DFT results

* CuAlSTe (space group I212121): optPBE-vdW formation energy -0.6 eV/atom
* CaLa2Zn intermetallic (space group P4/mmm): PBEsol+D3(BJ) (remark: doubtful: it relaxed to a cell whose proportions differ from the given one's by over 8%) formation energy -0.1 eV/atom
* Zn4Pt2InAl (space group P-6m2): DFT-HSE06 formation energy -0.5 eV/atom
* BaAgIn6 intermetallic (space group P4/mmm): optB88-vdW formation energy -0.3 eV/atom
* Ca3Sn2GeTe6 (space group P1): optB88-vdW formation energy -1.0 eV/atom
* YAgSeS (space group P3m1), 1 + 1 superlattice: DFT-r2SCAN formation energy -1.5 eV/atom
* Sc3Bi2AgSe8 (scandium bismuth silver selenide) (space group R3m): MACE-MPA-0 (machine-learned potential) formation energy -1.0 eV/atom
* ZrVPb intermetallic (space group I4/mmm): PET-MAD-S 1.6 (machine-learned potential) formation energy -0.1 eV/atom
* Ti2W2CN (space group I-4m2): TPSS (remark: doubtful: it includes the strain energy of another functional's geometry) formation energy -0.6 eV/atom
* Cu3ZnN (space group Pm-3m): DFT-r2SCAN formation energy 0.3 eV/atom
* Mn2GeSe4 (space group Cmmm): TM (remark: not the ground state; doubtful: it includes the strain energy of another functional's geometry) formation energy -0.4 eV/atom
* Be4ZnS5 (beryllium zinc sulfide) (space group R3m): DFT-r2SCAN formation energy -1.2 eV/atom
* Cs3TaSe2Po2 (space group Fmm2): PET-MAD-S 1.6 (machine-learned potential) formation energy -1.1 eV/atom
* Ca4Cd4SiGe3 (space group I4mm): DFT (LDA) (remark: doubtful: it includes the strain energy of another functional's geometry) formation energy -0.5 eV/atom
* tantalum digermanide (space group Fddd): DFT-HSE06 formation energy -0.2 eV/atom
* BaTaNO2 (space group P4mm): RPA@r2SCAN formation energy -2.6 eV/atom